Computed values

Crystal & Symmetry & Method & Result \\
\hline
Ag$_2$SnAsTe$_4$ & P2/m & r²SCAN+rVV10 & unscreened Drude plasma energy 3.71 eV; lowest principal unscreened plasma frequency 3.46 eV; lowest volume plasmon energy E$_p$ 15.78 eV; quasi-static Q$_{LSPR}$ (−ε$_1$/ε$_2$) at 633 nm 0.06; solar absorptance of an opaque sample 38 %; luminous transmittance of a 10 nm thick film 12 % \\
Y$_3$Pd$_2$AgIn$_3$ & P$\bar{6}$2m & r²SCAN & unscreened Drude plasma energy 3.65 eV; lowest principal unscreened plasma frequency 2.82 eV; lowest volume plasmon energy E$_p$ 12.02 eV; solar absorptance of an opaque sample 43 %; luminous transmittance of a 10 nm thick film 24 %; spectral width of the indefinite-permittivity range 0.00 eV \\